We ran DFT (PBEsol) on the band of the torsion of OH bonded to Si (the lower in wavenumber of 2 such; one mode per cell) at the reacting site after the step O-H* + SiMe3(OEt) → O-SiMe2(OEt)* + CH4 on OH-terminated amorphous SiO2 (4.1 OH nm⁻²) (cell covering 1.5 square nanometres) (remark: not checked against measurements; one small patch, and a learned potential made the glass; the product may have lower forms; rough, from few k-points) and found that its infrared intensity (per cell, summed over both in-plane directions) is 56 km/mol.
When the band of the Si-H stretch of SiH bonded to three Si (the lower in wavenumber of 2 such; one mode per cell) at the reacting site after the step SiH3CH3(g) → SiH3* + CH3* (at two bonded surface atoms (bare Si and bare Si)) on Si(110) with adsorbed H covering the rest of the surface (cell covering 1.3 square nanometres) is calculated with DFT (PBEsol) (remark: not checked against measurements; the product may have lower forms), the infrared intensity (per cell, field normal to the surface) is 5.8 km/mol.